Computed values

## gas-phase reaction MoCl5(NH2) → MoCl5 + NH2
a collision-limit estimate on ωB97M-V//PBE0-D3(BJ) results
remark: not checked against measurements; unsure, as CCSD(T) disagrees
maximum possible log10 k∞ at 200 °C, k∞ in s⁻¹: 4.6
maximum possible log10 k∞ at 300 °C, k∞ in s⁻¹: 7.0
maximum possible log10 k∞ at 400 °C, k∞ in s⁻¹: 8.6

## *CH$_{3}$C(CH)OH → *CH$_{3}$C(CH)O + *H over Cu(111)
r2SCAN+rVV10//rev-vdW-DF2 results
remark: not checked against measurements
reaction energy relative to isolated adsorbed species, without coadsorbate interactions: -0.33 eV

## reaction Ga(CF$_{3}$)$_{3}$(g) → Ga(CF$_{3}$)$_{2}$(g) + CF$_{3}$(g)
B2GP-PLYP-D3(BJ)//ωB97X-D3(BJ) results
remark: not checked against measurements
0 K bond dissociation energy: 2.91 eV

## amorphous indium zinc oxide with an atomic In:Zn ratio of 1:2, H atom (of a hydroxyl; nearest O at 1.007 and 1.55 Å; its O has Zn at 1.90 Å (which has 4 O), Zn at 2.05 Å (4 O)) at interstitial H (charge -1; as a hydroxyl; nearest metals Zn at 2.3 Å, Zn at 2.4 Å, Zn at 2.5 Å, In at 2.8 Å and Zn at 3.0 Å)
LAK on r2SCAN geometries results
remark: such values missed their lab check, which had only other elements; a learned potential made the glass; metals trap two of the electrons, and in HSE06 such forms are almost never as stable as charge +1
C_Q(²H): 0.169 MHz
asymmetry η$_{Q}$ of the quadrupole coupling tensor: 0.09